Calculated properties

At the HSE06 on r2SCAN geometries level, an In atom (with a share of the trapped electrons; neighbours O at 2.20, 2.21, 2.30, 2.31 and 2.33 Å; nearest metal In at 2.85 Å; 4.74 Å from the defect) at interstitial H (charge -1; as a hydroxyl; nearest metals Zn at 2.6 Å, Ga at 2.6 Å, In at 2.8 Å, Ga at 2.9 Å and Zn at 3.3 Å) in amorphous In-Ga-Zn oxide (In:Ga:Zn = 3:2:1) (remark: such values missed their lab check, which had only other elements; a learned potential made the glass; metals trap two of the electrons, and in HSE06 such forms are almost never as stable as charge +1; includes a lasting rearrangement of the glass) shows a quadrupole coupling C_Q of ¹¹⁵In of 220 MHz and a field-gradient asymmetry η of 0.56. At the r²SCAN level, an O atom (bonded to 2 In and 1 Zn; 3.76 Å from the defect) at an O vacancy (charge +2; the missing O was bonded to 1 In, 1 Ga and 1 Zn; nearest metals Zn at 2.2 Å, Ga at 3.0 Å, Zn at 3.4 Å, In at 3.4 Å and Zn at 3.4 Å) in reduced-density amorphous InGaZnO4 (ρ = 5.24 g cm⁻³) (remark: not checked against measurements; a learned potential made the glass; the structure isn't a minimum in HSE06; includes a lasting rearrangement of the glass; without the cell's charged background, about 0.2 eV higher per unit of positive charge; with the core hole its sign may differ) shows an initial-state O 1s binding-energy shift (relative to its element's mean in the defect-free film) of -0.62 eV and an initial-state O 1s binding-energy shift (relative to the same atom without the defect) of -0.42 eV. At the RPBE level, O at the asymmetric 35.4° grain boundary (1 -4 1)/(-11 -4 5) (Σ27) in fcc Cu (putative ground state, 4.92 solutes/nm²) (remark: not checked against measurements; the solute changed the boundary's structure; a lower structure may exist) shows a segregation energy from its most stable site in bulk Cu (negative if bound) (mean per solute atom) of -1.16 eV. According to r²SCAN, the γ-line for a rigid shift of 1/2[1-10] on the (111) plane of gallium antimonide (F-43m) (shuffle-set slip, 2×10²⁰ valence-band holes per cubic centimeter) (remark: not checked against measurements) has a unstable stacking fault energy (relaxed only along the normal) of 1064 mJ/m², a fraction of the slip at the energy's maximum (relaxed only along the normal) of 0.5 and a greatest restoring stress (relaxed only along the normal) of 8.46 GPa. At the HSE level, Zn on the C site in 4H-silicon carbide (P6_3mc) (Wyckoff 2b site, 4-fold coordinated by Si, mean neighbour distance 1.88 Å) shows a distance from the Zn atom to its nearest neighbour, C (charge +4) of 2.13 Å, a displacement of the Zn atom from the lattice site (charge +4) of 1.32 Å, a distance from the Zn atom to its nearest neighbour, Si (charge +3) of 2.23 Å, a displacement of the Zn atom from the lattice site (charge +3) of 0.14 Å, a distance from the Zn atom to its nearest neighbour, Si (charge +2) of 2.22 Å and a displacement of the Zn atom from the lattice site (charge +2) of 0.10 Å. At the r²SCAN level, an In atom (with a share of the trapped electrons; neighbours O at 2.08, 2.11, 2.29 and 2.32 Å; nearest metal In at 2.84 Å; 2.73 Å from the defect) at interstitial H (charge -1; as a hydroxyl; nearest metals In at 2.6 Å, In at 2.6 Å, In at 2.7 Å, Ga at 2.8 Å and Ga at 2.9 Å) in indium gallium oxide (amorphous, 3 In per 1 Ga) (remark: not checked against measurements; a learned potential made the glass; it may ionize in a larger cell; metals trap two of the electrons, and in HSE06 such forms are almost never as stable as charge +1; without the cell's charged background, about 0.2 eV higher per unit of positive charge; with the core hole its sign may differ) shows an initial-state In 1s binding-energy shift (relative to its element's mean in the defect-free film) of 0.53 eV and an initial-state In 1s binding-energy shift (relative to the same atom without the defect) of 0.36 eV. According to r²SCAN, beta-ditantalum hydride (r2SCAN-relaxed structure, a < b < c) has a ballistic conductance per area (across the (111) plane) of 0.840 ×10¹⁵ S/m². According to ωB97X-D3(BJ), gaseous VOF⁻ (quartet, anion of: fluorooxovanadium) has a zero-point energy of 0.102 eV.